Calculated properties

Mn2Co in P-3m1 / DFT-PBEsol (remark: doubtful) / cell volume per atom 11.1 Å^3/atom